Calculated properties

formula & symmetry & case & theory & c-axis resistivity scaling figure of merit (ρ$_{0λ}$) [10⁻¹⁶ Ω m²] \\
\hline
HfPd$_{3}$Zn$_{2}$ & P4/mmm & keeping the NbPd$_{3}$Zn$_{2}$ lattice & PBEsol & 11.92 \\